Simulation summary

1. TaW2S4Se2 (space group Cm): SCAN+rVV10 density of states within about 0.2 eV of the Fermi energy 0.318 states/eV per atom
2. In8Se, (100) film, about 11 Å thick, with Fe for the outermost In: PBEsol density of states within about 0.2 eV of the Fermi energy 0.791 states/eV per atom, spin polarization around the Fermi energy -41.37 %, maximum spin magnetic moment on a single atom 2.419 μ_B
3. CaNiGe(100) surface (space group P4/nmm, #129), 8.3 Å film: PBEsol density of states within about 0.2 eV of the Fermi energy 0.677 states/eV per atom
4. Ca3Mg4(110) surface (space group I4/mmm, #139), 7.9 Å film: PBEsol (remark: doubtful) density of states within about 0.2 eV of the Fermi energy 0.852 states/eV per atom